DFT results

When MgAgAs-type ErNiSb is calculated with HSEsol, the maximum spin magnetic moment on a single atom is 3.012 μ_B.
We ran PBEsol+D3(BJ) on C$_4$H$_{12}$Br$_4$CuN$_2$ (C2/c) (at 6 GPa) and found that its maximum spin magnetic moment on a single atom is 0.404 μ_B.
When BaMnS$_2$O$_8$ (R$\bar{3}$) is calculated with MS-PBEl, the maximum spin magnetic moment on a single atom is 4.614 μ_B.
We ran r²SCAN on NpBr3 (P63/m) and found that its maximum spin magnetic moment on a single atom is 3.842 μ_B.
We ran AM05 on PdFeO$_2$ (R$\bar{3}$m) (remark: doubtful: the result may owe much to the strain of another method's geometry) and found that its maximum spin magnetic moment on a single atom is 1.262 μ_B.
We ran HSE on NdMgPO (R$\bar{3}$m) (+0.8% biaxial strain in the (11-20) plane) and found that its maximum spin magnetic moment on a single atom is 2.823 μ_B.
We ran HSE on RbIrF6 (R-3m) and found that its maximum spin magnetic moment on a single atom is 1.396 μ_B and its median energy of optical transitions is 9.739 eV.
When TaCoAgAl (F$\bar{4}$3m) (on the lattice of TaRuAgAl) is calculated with SCAN, the maximum spin magnetic moment on a single atom is 1.564 μ_B.